According to HSE06, ZrSe2 [P-3m1, no. 164] (remark: doubtful: the step to a band edge, which was taken from another method's bands, may not hold here) has a computed E_gap of 0.63 eV. In the lab, it shows an optical gap of 1.2 eV (C6 (CdI2 type), 298 K). At the PBE level, GeSi4C5 [P3m1, no. 156] (on the lattice of SnSi4C5) shows a computed E_gap of 1.63 eV.